r²SCAN ΔSCF on r²SCAN+rVV10 geometries gives a C atom (bonded to H and 2 C, and to 2 Ru of the surface; one of 2 alike) of intact adsorbed CoCp2 on bare RuAl(110) (coverage 1.00 per nm²) (remark: not checked against measurements; partly dissociated, with a bond stretched by over 18%; at best metastable, as a reacted form is lower) a ΔBE(C 1s) vs. C bonded to 4 H in gas-phase CH4, after adding the work function Φ of the adsorbate-free surface of -1.42 eV, a C 1s binding-energy shift excluding final-state relaxation, with the pre-adsorption surface work function added (reference: C bonded to 4 H in gas-phase CH4) of 3.01 eV and a final-state (FS) term of the C 1s CLS (ref. C bound to 4 H in CH4 gas, adsorbate-free surface WF added) of -4.43 eV. PBEsol ΔSCF on r²SCAN+rVV10 geometries predicts that a C atom (bonded to H and 2 C; one of 5 alike) of intact adsorbed aniline on dehydrated amorphous SiO2 with strained, exposed Si sites and 1.4 free OH/nm² (coverage 0.69 per nm²) (remark: not checked against measurements; one small patch, and a learned potential made the glass; the surface is metastable, as it has a lower form) has a core-level C 1s binding-energy shift (relative to C bonded to H and 2 C in gaseous aniline, 1.39 and 1.40 Å from its heavy neighbours) of 0.74 eV. PBEsol ΔSCF on r²SCAN+rVV10 geometries predicts that a C atom (bonded to H and 2 C, and to O of the surface) of intact adsorbed benzene on Ir(111) surface with a 1/4 ML (2×2) oxygen overlayer in fcc hollow sites (coverage 0.98 per nm²) (remark: not checked against measurements; a bond of the surface opens) has a core-level C 1s binding-energy shift (relative to C bonded to H and 2 C in gaseous C6H6, after adding the adsorbate-free surface's work function) of 0.80 eV. r²SCAN ΔSCF on r²SCAN+rVV10 geometries gives a C atom (in C6H17HfN2O; bonded to 3 H and C; one of 2 alike) of the adsorbed product of the step O-Hf(NEtMe)3* + H2O → O-Hf(NEtMe)2(OH)* + HNEtMe (earlier: Hf(NEtMe)4 binds at O-H and loses NEtMe as HNEtMe) on hydroxylated α-Al2O3(0001) slab carrying 15.3 bridging OH groups per square nanometer of surface (coverage 0.73 per nm²) (remark: not checked against measurements; the product may have lower forms) a C 1s binding energy shift relative to C bonded to 3 H and one C in gas-phase Hf(NEtMe)4 of -1.35 eV, an initial-state part of the C 1s shift (relative to C bonded to 3 H and C in gaseous Hf(NEtMe)4) of -0.59 eV and a final-state (screening) part of the C 1s shift (relative to C bonded to 3 H and C in gaseous Hf(NEtMe)4) of -0.76 eV. PBEsol ΔSCF on r²SCAN+rVV10 geometries predicts that a C atom (in CHF3, which has no bond to the surface; bonded to H and 3 F) of reacted CF3 (turned into CHF3 (with H from the slab, with no bond to the surface)) on Ru(0001) surface with a monolayer of hydrogen adsorbed at fcc hollow sites (coverage 0.99 per nm²) (remark: not checked against measurements; other products may be lower) has a ΔBE(C 1s) vs. C bonded to 4 H in gas-phase CH4, after adding the work function Φ of the adsorbate-free surface of 5.82 eV. r²SCAN ΔSCF gives the silicon–carbon complex (Si_{Hf}–C_{O}) in HfO4Zr (space group Pc) (polar orthorhombic phase, Hf and Zr in alternate (001) planes, charge -2, on the O site with 2 Hf at 2.13 to 2.25 Å and 2 Zr at 2.13 to 2.26 Å, atom: C with 1 Si at 1.82 Å, 2 Zr at 2.17 to 2.25 Å and 1 Hf at 2.29 Å, part of the defect) (remark: such values missed their lab check) a C 1s BE shift referenced to the carbon-on-oxygen defect with charge -2 of 0.64 eV, an initial-state contribution to the C 1s core-level shift relative to substitutional C on the O site in charge state -2 of 0.59 eV and a final-state component of the C 1s CLS (vs. C_O with q = -2) of 0.05 eV. HSE06 ΔSCF on r²SCAN+rVV10 geometries gives a C atom (bonded to 3 H and N; one of 8 alike) of intact adsorbed Zr(NMe2)4 on amorphous HfO2 with 6.7 OH groups/nm² (coverage 0.84 per nm²) (remark: not checked against measurements; one small patch, and a learned potential made the glass; at best metastable, as a reacted form is lower; a bond of the surface opens) a change in C 1s binding energy from that of C bonded to 3 H and N in tetrakis(dimethylamino)zirconium vapour of -0.45 eV. RPBE ΔSCF on r²SCAN+rVV10 geometries predicts that a C atom (bonded to O and 2 C, and to Si of the surface) of intact adsorbed hexafluoroacetylacetone (enol) on adsorbate-free (111) surface of CoSi2 with Si/Co/Si as its top three atomic layers (coverage 0.91 per nm²) (remark: not checked against measurements) has a core-level C 1s binding-energy shift (relative to C bonded to O and 2 C in gaseous Hhfac, 1.31, 1.36 and 1.52 Å from its heavy neighbours, after adding the adsorbate-free surface's work function) of -3.42 eV. PBEsol ΔSCF on HSE06 geometries gives a C atom (bonded to 1 H at 1.08 Å and 3 Si at 1.86 to 1.87 Å; bonded to the added H; 3.9 Å into the 4H-SiC from the interface) at a Si vacancy with added 4 H (charge 0; 1.9 Å into the 4H-SiC from the interface) in a stack of nitrided SiO2/4H-SiC(11-20) (remark: atoms' shifts narrowly missed their lab check; one small model of the interface) a C 1s core-level shift relative to the mean binding energy inside defect-free 4H-SiC of -0.08 eV, a C 1s binding energy shift due to initial-state effects, relative to the line averaged over the 4H-SiC interior before the defect is introduced of -0.36 eV and a screening contribution to the C 1s binding-energy shift, referenced to the average peak position inside the 4H-SiC without the defect of 0.28 eV. PBEsol ΔSCF on r²SCAN+rVV10 geometries predicts that a C atom (in C3H7O2; bonded to 3 H and C) of reacted EtCOOH (turned into C3H7O2 (with H from the slab, on Si)) on Si0.5Ge0.5(100)-(2×1), with one H on each dimer atom (coverage 0.82 per nm²) (remark: not checked against measurements; one random arrangement of the alloy; other products may be lower) has a core-level C 1s binding-energy shift (relative to C bonded to 3 H and C in gaseous EtCOOH) of -1.17 eV. HSE06 ΔSCF on r²SCAN+rVV10 geometries predicts that a C atom (in C4H10AlO; bonded to 3 H and C; one of 2 alike) of reacted AlMe2(OiPr) (split into C4H10AlO (on Si) and CH3 (on Si)) on clean Si(100)-p(2×2) surface with asymmetric dimers (coverage 0.85 per nm²) (remark: not checked against measurements; other products may be lower) has a shift in carbon 1s binding energy from that of carbon bonded to 3 H and one C in gaseous dimethylaluminium isopropoxide of 0.11 eV. HSE06 ΔSCF on r²SCAN geometries predicts that a carbon divacancy (V_{C}–V_{C}) in 4H-CSi (4H polytype, charge 0, on the C site with 4 Si at 1.89 Å, atom: C with 4 Si at 1.87 to 1.93 Å, 3.0 Å from the defect) (remark: such values missed their lab check) has a C 1s binding energy shift with respect to the corresponding site in the pristine bulk of 0.23 eV and a C 1s core-level binding energy shift relative to the average over C sites in the perfect crystal of 0.26 eV. r²SCAN ΔSCF on r²SCAN+rVV10 geometries predicts that a C atom (bonded to 3 H and C) of intact adsorbed butanal on NH2/NH-terminated a-Si3N4 (4.3 NH2 nm⁻², 4.3 NH nm⁻²) (coverage 0.86 per nm²) (remark: not checked against measurements; one small patch, and a learned potential made the glass; the surface is metastable, as it has a lower form; at best metastable, as a reacted form is lower) has a core-level C 1s binding-energy shift (relative to C bonded to 3 H and C in gaseous butanal) of -1.10 eV, an initial-state part of the C 1s shift (relative to C bonded to 3 H and C in gaseous butanal) of -0.18 eV and a final-state (screening) part of the C 1s shift (relative to C bonded to 3 H and C in gaseous butanal) of -0.92 eV. HSE06 ΔSCF on r²SCAN+rVV10 geometries predicts that a C atom (in C2H7NOZr; bonded to 3 H and N; one of 2 alike) of the adsorbed product of the step (O)2Zr(NMe2)2* + H2O → (O)2Zr(NMe2)(OH)* + HNMe2 (earlier: Zr(NMe2)4 binds at O-H and loses NMe2 as HNMe2, then the grafted group loses NMe2 as HNMe2 to another O-H) on hydroxylated monoclinic ZrO2(-111), with 4.5 bridging OH per nm² (coverage 0.75 per nm²) (remark: not checked against measurements; the product may have lower forms) has a change in C 1s binding energy from that of C bonded to 3 H and N in tetrakis(dimethylamino)zirconium vapour of -1.29 eV. r²SCAN ΔSCF on r²SCAN+rVV10 geometries gives a C atom (in C4H10Ga; bonded to 3 H and C; C-C 1.52 Å) of reacted GaEt3 (split into C4H10Ga (on Mo) and C2H5 (on Mo)) on clean Mo(110) (coverage 0.89 per nm²) (remark: not checked against measurements; other products may be lower) a C 1s binding energy shift relative to C bonded to 3 H and C in gas-phase triethylgallium, after adding the work function of the adsorbate-free surface of -1.03 eV, an initial-state part of the C 1s shift (relative to C bonded to 3 H and C in gaseous GaEt3, after adding the adsorbate-free surface's work function) of 1.22 eV and a final-state (screening) part of the C 1s shift (relative to C bonded to 3 H and C in gaseous GaEt3, after adding the adsorbate-free surface's work function) of -2.25 eV. PBEsol ΔSCF on r²SCAN+rVV10 geometries gives a C atom (in C2H6In; bonded to 3 H and In; one of 2 alike) of reacted InMe3 (split into C2H6In (on O) and CH3 (on Zn)) on hydroxylated (0001) surface of wurtzite ZnO with 5.6 bridging OH groups per nm² (coverage 0.92 per nm²) (remark: not checked against measurements; the slab has an unscreened polarization field; other products may be lower) a C 1s CLS (ref.: C bonded to 3 H and In in InMe3 gas) of -2.44 eV. PBEsol ΔSCF on r²SCAN+rVV10 geometries predicts that a C atom (in C2H5Zn; bonded to 3 H and C) of the adsorbed product of the step O-H* + ZnEt2 → O-ZnEt* + C2H6 on hydroxyl-covered anatase TiO2(001) with a terminal OH density of 4.7 × 10¹⁴ cm⁻² (coverage 0.78 per nm²) (remark: not checked against measurements; the real surface's full reconstruction is left out; the product may have lower forms) has a core-level C 1s binding-energy shift (relative to C bonded to 3 H and C in gaseous ZnEt2) of -0.77 eV. PBEsol ΔSCF on r²SCAN+rVV10 geometries gives a C atom (bonded to 3 H and I) of intact adsorbed CH3I on bare Cu(111) (coverage 1.14 per nm²) (remark: not checked against measurements) a C 1s XPS chemical shift vs. C bonded to 3 H and I in the free CH3I molecule, corrected by adding the work function of the surface without the adsorbate of -2.44 eV. HSE06 ΔSCF on r²SCAN+rVV10 geometries gives a C atom (bonded to H, N and C; one of 2 alike) of intact adsorbed pyridine on clean Ge(100)-p(2×2) surface with asymmetric dimers (coverage 0.78 per nm²) (remark: not checked against measurements; less sure, as electrons probably drifted into a level that the hole pulls down) a core-level C 1s binding-energy shift (relative to C bonded to H, N and C in gaseous pyridine) of -0.59 eV.